Simulation summary

the (EtCp)Ir(CHD)/CH3OH thermal ALD process for Ir on Ir(100) (doses: 10 Pa for 2 s then 100 Pa for 10 s, with 5 s purges, chd: 1,3-cyclohexadiene) was studied in a mean-field microkinetic model on RPBE//rev-vdW-DF2 (worse than guessing on published processes) (remark: this model missed its lab check; the model has no sink for the precursor's carbon, so any that stays limits growth; no growth of Ir; that may be false, as this functional puts deposition too far uphill), where its net Ir growth per cycle at 100 °C equals 0.00 atoms/nm², its net Ir growth per cycle at 200 °C equals 0.00 atoms/nm², its net Ir growth per cycle at 300 °C equals 0.00 atoms/nm² and its net Ir growth per cycle at 400 °C equals 0.00 atoms/nm².